Simulation summary

At the DFT (r2SCAN) level, an O atom (bonded to 1 In, 1 Ga and 1 Zn; 3.39 Å from the defect) at an O vacancy holding one H (charge -1; as H on metal; the missing O was bonded to 3 In and 1 Ga; nearest metals Ga at 1.5 Å, Zn at 1.9 Å, Ga at 2.2 Å, Zn at 3.2 Å and Ga at 3.3 Å) in non-crystalline InGaZnO<sub>4</sub> (remark: such values missed their lab check; a learned potential made the glass; metals trap two of the electrons, and in HSE06 such forms are almost never as stable as charge +1) shows a ¹⁷O quadrupole coupling constant (C_Q) of 4.19 MHz and an asymmetry η<sub>Q</sub> of the quadrupole coupling tensor of 0.66.